Computed values

ωB97X-D3(BJ) gives the gas-phase ligand-exchange reaction Sb(N(CH3)2)3 + AlH3 → SbH(N(CH3)2)2 + AlH2(N(CH3)2) a bond length r(Sb–N) (reactant 1, reacting bond) of 2.01 angstrom, a MBO of the reacting Sb–N bond in reactant 1 of 0.89, a Sb partial charge in the first reactant (Hirshfeld scheme) of 0.45 e, a bond distance d(Al–H) (reactant 2, reacting bond) of 1.59 angstrom, a MBO of the reacting Al–H bond in reactant 2 of 0.95 and an Al Hirshfeld charge (reactant 2) of 0.49 e.